crystal & space group & system & method & remark & E_surf [J m⁻²] \\
\hline
alpha-Sr₂CrO₄(0 0 1) slab & - & 18.8 Å thick film & SevenNet-l3i5 (machine-learned potential) & - & 0.54 \\
Ca3Mg2Al7 & C2/m & (100) surface, 9.2 Å film & HSE & doubtful: it includes the strain energy of another functional's geometry & 0.86 \\